Simulation summary

claudetite II (diarsenic trioxide) by HSE -> calculated band gap 4.45 eV [expt.: band gap 4.0 eV (monoclinic)]
C14H17N5OS2Zn in P-1, triclinic by HSE -> calculated band gap 3.24 eV
KNaCuBr4 in P-1, triclinic by r2SCAN+rVV10 -> calculated band gap 0.39 eV
Ca2ZnPN in P2_1/m, monoclinic by GW (G0W0 from r2SCAN) -> calculated band gap 2.00 eV
AcAg2BS4 in I222 by HSE -> calculated band gap 1.53 eV
Mg3Pd2Ga2 in R-3m, rhombohedral by r²SCAN -> calculated band gap 0.00 eV
CuAsS2 in Pnma, orthorhombic by HSE -> calculated band gap 1.16 eV
RbK2Mg2Cl7 in I4/mmm, tetragonal by HSE -> calculated band gap 6.18 eV
Cr2Ni9Sn in P4/mmm by r²SCAN -> calculated band gap 0.00 eV
LuWO4 in I41/a by HSE -> calculated band gap 1.75 eV
K3Tl2GaBr6 in C2/m, monoclinic by HSE -> calculated band gap 3.94 eV
YNiGa in P-62m, hexagonal by r²SCAN -> calculated band gap 0.00 eV